[r²SCAN] Pd8Al21 [I41/a]: crystallographic density D_x = 5.23 g/cm3, energy relative to the most stable decomposition products = -2 meV per atom, atomization energy per atom = 4.29 eV/atom, DOS at E_F = 0.23 per eV per atom
[r2SCAN+rVV10] Ni₃Mg₂P [#166]: crystallographic density D_x = 5.66 g/cm3, energy relative to the most stable decomposition products = -48 meV per atom, atomization energy per atom = 4.13 eV/atom, DOS at E_F = 0.52 per eV per atom
[r2SCAN+rVV10] Zn₅Cu₄ [#123]: crystallographic density D_x = 8.35 g/cm3, atomization energy per atom = 2.82 eV/atom, DOS at E_F = 0.276 per eV per atom
[r²SCAN] GaTiZr₂C₂ [#194]: crystallographic density D_x = 6.12 g/cm3, energy relative to the most stable decomposition products = 60 meV per atom, atomization energy per atom = 6.55 eV/atom, DOS at E_F = 0.28 per eV per atom
[r²SCAN] ZnCu₂SiSeS₃ [#1]: crystallographic density D_x = 4.40 g/cm3, energy relative to the most stable decomposition products = 5 meV per atom, atomization energy per atom = 3.79 eV/atom
[r²SCAN] Ni₄Ca₂Ge₃P [#99]: crystallographic density D_x = 5.94 g/cm3, energy relative to the most stable decomposition products = 1 meV per atom, atomization energy per atom = 4.43 eV/atom, DOS at E_F = 0.57 per eV per atom
[HSE06] hollandite-type Mn₄AgO₈: crystallographic density D_x = 5.51 g/cm3, energy relative to the most stable decomposition products = 24 meV per atom
[r²SCAN] FeWP [#62]: crystallographic density D_x = 12.60 g/cm3, energy relative to the most stable decomposition products = 24 meV per atom, atomization energy per atom = 5.62 eV/atom, DOS at E_F = 0.43 per eV per atom